Simulation summary

otherwise unpassivated Si(001)-(2×1), reaction SiH2* → SiH* + H* (decomposition of an adsorbed fragment; the group's H moves to a surface Si atom that is bonded to its site) bridging neighbouring atoms of two dimers in one row (Si and Si), periodic surface cell, 2.36 nm²; transition-state theory on HSE06-D3(BJ)//r2SCAN+rVV10 (remark: r2SCAN+rVV10 missed its lab check on barriers; the reference surface relaxed to a lower form); log10 of the rate constant of crossing the barrier in s⁻¹ (400 °C) 5.0; log10 of the rate constant of crossing the barrier in s⁻¹ (600 °C) 6.9; log10 of the rate constant of crossing the barrier in s⁻¹ (800 °C) 8.1; log10 of the rate constant of crossing the barrier in s⁻¹ (1000 °C) 8.9